First-principles data

DFT-PBEsol predicts that an ordered alloy formed by replacing 1 out of every 8 Si atoms with C in silicon [Fd-3m, No. 227] (charge-neutral Si7C cell with P-43m symmetry, under [111] uniaxial tensile stress, remaining stresses zero) (remark: not checked against measurements; earlier instabilities weren't tested) has a theoretical tensile strength, taken at the first true-stress peak of 18.8 GPa, an engineering tensile strain at peak stress of 13.8 % and a change in ideal tensile strength relative to the pure host of -6.8 %. r2SCAN with a full core hole gives an O atom (neighbours Ga at 1.87 Å (which has 4 O), Ga at 1.88 Å (5 O), Ga at 1.89 Å (4 O); 2.4 Å from the defect) at an O vacancy (charge 0; the missing O was bonded to 4 Ga; nearest metals Ga at 1.5 Å, Ga at 1.8 Å, Ga at 2.3 Å, Ga at 2.3 Å and Ga at 3.4 Å) in amorphous Ga2O3 (a-Ga2O3) (broadening of 1 eV, energy axis shifted so the ZnO peak matches experiment) (remark: not checked against measurements; a learned potential made the glass) an O K-edge σ_abs at peak 1 of 3 of 1.38 Mb, a peak absorption cross section at the oxygen K edge (2nd peak out of 3) of 0.95 Mb and an O K-edge NEXAFS cross section at the 3rd of 3 maxima of 0.55 Mb. PBE0-D3(BJ)//ωB97X-D3(BJ) gives the gas-phase dissociative ionization e⁻ + Ti(iPr)(OMe)3 → Ti(OMe)3 + iPr⁺ + 2 e⁻ (remark: not checked against measurements) a reaction threshold energy from thermochemistry at 0 K of 9.37 eV. DFT-r2SCAN predicts that nitrogen vacancy (V_N) in the vicinity of the Si3N4/Si(001) interface (in a-Si3N4 0.3 Å from interface 1, at a site bound to 3 Si, Fermi energy at the Si valence-band edge, against the isolated N2 molecule) (remark: one site in one model; the carrier is trapped on other atoms nearby; the defect moves or rebonds away from this site; not converged with the cell's size; not checked against measurements) has a formation energy, charge state 0 of 3.11 eV. DFT-r2SCAN gives an O atom (bonded to 2 Ga and 1 Zn; 3.12 Å from the defect) at an O vacancy (charge +2; the missing O was bonded to 1 In, 1 Ga and 2 Zn; nearest metals In at 2.4 Å, Zn at 2.5 Å, Zn at 2.8 Å, Ga at 3.0 Å and Ga at 3.3 Å) in amorphous In-Ga-Zn oxide (In:Ga:Zn = 1:3:2) (remark: such values missed their lab check; a learned potential made the glass) a ¹⁷O C_Q of 4.78 MHz and a ηQ of 0.57. r2SCAN+rVV10 predicts that one NH3 molecule in amorphous silicon oxycarbide with 9% C and no H (modelled as Si42C10O64) (at one cell's bottleneck, in a ring of 9 Si and 9 O atoms, centred 2.38 Å from the nearest atom of the undisturbed glass, closest contact H to O 2.22 Å) (remark: the glass is a bond-switching model; for the intact gas, which may also react with the glass) has a length of the diffusive jump over the energy barrier of 3.7 angstrom, a largest net atomic displacement in the glass network on barrier crossing of 0.3 angstrom, an activation energy for that single hop out of the shallower well (coarser computational settings) of 0.57 eV and a ΔE‡ for that one hop from the deeper to the shallower site (coarser settings) of 1.23 eV. PBEsol on r2SCAN+rVV10 geometries predicts that an unsupported (110) nanosheet comprising 8 cationic layers of m-HfO2 (P21/c) (double-sided H2O adsorption, 2 per side per 38 Å² cell) (remark: the same calculation in r2SCAN+rVV10 missed its lab check) has a surface energy σ (mean of both faces, relative to the crystal and free H2O at 0 K) of 0.12 J/m^2 and a [E(slab + n H2O) − E(bare slab) − n E(H2O)]/n of -1.662 eV. harmonic transition-state theory on RPBE//rev-vdW-DF2 predicts that the reaction HCO* → CO* + H* on Si-terminated PtSi(011) (axes b < a < c) has a log10 of the forward rate constant in s⁻¹ at 200 °C of 10.3, a log10 of the forward rate constant in s⁻¹ at 300 °C of 11.1, a log10 of the forward rate constant in s⁻¹ at 400 °C of 11.6 and a log10 of the backward rate constant in site⁻¹ s⁻¹ at 300 °C and unit coverages of 6.5. r2SCAN+rVV10 gives the reaction Si-O + HF → Si-F + H-O of one molecule with one Si-O bond in non-crystalline Hf2Si2O5N2 (at one 1.59 Å bond picked as typical, with the attacked Si bonded to 2 O and 2 N, and the leaving O to 1 Si and 1 Hf at an angle of 171° to the bond) (remark: a learned potential made the glass) a theoretical band gap Eg at Γ of the pristine host (no molecule present) of 3.14 eV and a theoretical cell bandgap at the Γ point with the molecule adjacent, prior to reaction of 3.13 eV. ωB97M-V//ωB97X-D3(BJ) predicts that the gas-phase dissociative ionization e⁻ + Y(MeCp)3 → Y(MeCp)2⁺ + MeCp + 2 e⁻ (remark: not checked against measurements) has a reaction threshold energy from thermochemistry at 0 K of 8.65 eV. a collision-limit estimate on ωB97M-V//PBE0-D3(BJ) gives the gas-phase reaction Fe(acnac)3 → Fe(acnac)2 + acnac (acnac: 4-methylamino-3-penten-2-onato) (remark: not checked against measurements; the functionals disagree widely; a ground state's spin is unsure) an upper bound on log10(k∞/s⁻¹) at 200 °C of 3.4, an upper bound on log10(k∞/s⁻¹) at 300 °C of 6.9 and an upper bound on log10(k∞/s⁻¹) at 400 °C of 9.4. HSE06 ΔSCF on r2SCAN+rVV10 geometries predicts that a Br atom (bonded to 2 Zn of the surface) of reacted HBr (split into Br (on Zn) and H (on O)) on bare a-InGaZnO4 (0.86 nm⁻² coverage) (remark: not checked against measurements; one small patch, and a learned potential made the glass; other products may be lower) has a chemical shift ΔEb of the bromine 3d5/2 binding energy relative to bromine bonded to hydrogen in HBr vapour of -2.40 eV. HSE06-D3(BJ)//r2SCAN+rVV10 predicts that an inhibitor layer of acetylacetone (enol) (bound by Hacac + OH* → C5H7O2* + H2O) on OH-covered wurtzite CoO(0001) (5.7 bridging OH/nm²) as a model for the native oxide on Co (slab cell with a surface area of 1.40 nm²) (remark: r2SCAN+rVV10 missed its lab check on layers' densities and losses) has a coverage at saturation, defined by site exhaustion or by further molecules gaining over 0.9 eV less than the first of 2.8 molecules per nm². r2SCAN+rVV10 predicts that polar Pca2₁ Hf0.5Zr0.5O2 containing Ba on 3.12% of cation sites together with compensating O-site vacancies on 1.56% of O sites ((111) epitaxial film, -1% biaxial strain, alloy modeled by one Zr16Hf15BaO63 SQS) (remark: not checked against measurements) has an orientationally averaged static dielectric constant, clamped cell of 22.6, an εzz^S (static, z along the film normal) of 23.3, a mean optical dielectric constant of 4.89, an εa at fixed strain (static, long axis) of 19.9, a static dielectric constant along b at fixed strain of 23.4 and a static dielectric constant parallel to the polarization axis c at constant strain of 24.4. DFT-HSE06 predicts that Pca2₁ ZrO2 with 12.5% Ta on cation sites and 6.25% N on anion sites (fully relaxed Zr28Ta4O60N4 supercell, one special quasi-random structure) (remark: not checked against measurements) has a lattice parameter a of 5.256 angstrom, a unit-cell parameter b of 5.035 angstrom and a c of 5.071 angstrom. LAK + Boltzmann transport with a constant mean free path gives ScRhGe [P-62m] (r2SCAN structure) (remark: not checked against measurements) a relative resistivity change in a transverse magnetic field (orbital effect, averaged over three axes, B times mean free path of 100 T nm) of 1.9 %, a relative resistivity change in a transverse magnetic field (orbital effect, averaged over three axes, B times mean free path of 1000 T nm) of 65 %, a three-axis-averaged longitudinal orbital magnetoresistance at Bλ = 100 T·nm of 1.2 % and a three-axis-averaged longitudinal orbital magnetoresistance at Bλ = 1000 T·nm of 32 %. transition-state theory on RPBE//r2SCAN+rVV10 predicts that the etch step (*O)2Si(CH3)2 + HF(g) → (*O)SiF(CH3)2 + *OH (HF breaking the Si-O back bond) on non-crystalline SiO2 carrying 4.1 Si-CH3 moieties per nm² (Si site with initial bond lengths Si-O 1.64, 1.65 Å and Si-C 1.84, 1.85 Å, breaking the 1.65 Å bond, 1.45 nm² cell) (remark: r2SCAN+rVV10 missed its lab check on barriers; may include the release of crowding strain; one patch of a glass that a learned potential made; one site of one small amorphous model) has a log₁₀[r(1 Torr, 25 °C)/s⁻¹] for reaction from the gas phase (r per free site) of -19.5, a log₁₀[r(1 Torr, 250 °C)/s⁻¹] for reaction from the gas phase (r per free site) of -10.1, a log₁₀[r(1 Torr, 600 °C)/s⁻¹] for reaction from the gas phase (r per free site) of -5.0 and a log₁₀ of the surface reaction rate constant k (s⁻¹) from the adsorbed state at 25 °C of -12.6. PBEsol ΔSCF on r2SCAN+rVV10 geometries predicts that a Si atom (in ClH2Si; bonded to 2 H and Cl, and to Al of the surface) of reacted SiH2Cl2 (split into ClH2Si (on Al) and Cl (on Al)) on clean (111) surface of aluminum (0.91 nm⁻² coverage) (remark: its lab check passed, but had no case like this; other products may be lower) has a Si 2p3/2 core-level binding energy (CLBE, Fermi-level reference, aligned to one measured peak) of 100.36 eV. scalar-relativistic r2SCAN predicts that an isolated pair of neutral P and Ge atoms (lowest electronic state found, positive if the Ge end is positive) has a net electric dipole at a pair distance of 1.8 Å of 1.15 D and a net electric dipole at a pair distance of 2 Å of 1.44 D. ωB97M-V/SMD//B3LYP-D4 with no outer waters predicts that the [RuOF3(OH)(H2O)] species in an aqueous medium (singlet state, distorted octahedral geometry) has an orbital energy of the HOMO of -11.489 eV, a LUMO energy (may be a diffuse state) of -3.037 eV, a continuum solvation free energy ΔG_solv of -74.2 kJ/mol and a dipole moment μ of 5.43 D. PBE0-D3(BJ)//ωB97X-D3(BJ) predicts that gaseous ReO2Br (name: bromodioxorhenium) has an electronic energy difference (triplet minus singlet) of 0.23 eV. B3LYP-D4/C-PCM with no outer waters predicts that aqueous [Ru(C6H8N3O2)(H2O)3]²⁺ (octahedral, doublet, ligand bound by 1 amine N, 1 carboxyl O and 1 ring N, protonated at ring N; ligand, in any protonation state: L-histidinate) has a distance from the Ru center to the coordinated carboxyl oxygen of 1.986 angstrom, a Ru–N_ring bond distance of 2.012 angstrom, a d(Ru–N_amine) of 2.065 angstrom, a distance from Ru to the nearest coordinated water oxygen of 2.087 angstrom and a greatest ruthenium–oxygen bond length to an aqua ligand of 2.151 angstrom. r2SCAN+rVV10 gives TiCl4 adsorbed on a full inhibitor layer of aniline (bound by aniline → C6H6N* + ½ H2; 1.9 per nm²), less one molecule per cell, on bare ruthenium(0001) (slab cell with a surface area of 1.57 nm²) (remark: not checked against measurements) a molecular adsorption energy (negative if bound) of -3.43 eV. r2SCAN with semicore states predicts that a Zn atom (bonded to 4 O at 1.97 to 2.04 Å) in amorphous 1:3:6 indium-gallium-zinc oxide (undefected host, quenched structure no. 3) (remark: such values missed their lab check; a learned potential made the glass) has a C_Q (e²qQ/h) of ⁶⁷Zn of 18.5 MHz.